First-principles data

ZrTiWSi6 [P2] | DFT (PBEsol) | formation energy -0.57 eV/atom